First-principles data

When Sc₂InAl₂N₅ in No. 12 (biaxially strained by +1% in the (001) plane) is calculated with r2SCAN meta-GGA, the mean atomic volume is 10.6 Å^3/atom.

We ran EAM (force field) on Ta₇Pt in No. 139 and found that its mean atomic volume is 17.9 Å^3/atom.